Calculated properties

otherwise H-covered Si(110), band of the bend of SiH bonded to three Si (4 modes per cell) at the reacting site before the step PH3(g) → PH2* + H* (at two bonded surface atoms (bare Si and bare Si)), 1.3 nm² cell; GGA-PBEsol (remark: not checked against measurements); IR intensity per cell with the field normal to the surface: 1.4 km/mol
NH2-terminated α-cristobalite SiO2(101) (4.9 NH2/nm²), band of the wag of NH2 bonded to Hf and Si (one mode per cell) at the reacting site after the step N-H* + Hf(NEtMe)4 → N-Hf(NEtMe)3* + HNEtMe, 1.6 nm² surface cell; rev-vdW-DF2 (remark: not checked against measurements; one of several forms of this termination; the product may have lower forms); IR intensity per cell with the field normal to the surface: 7.1 km/mol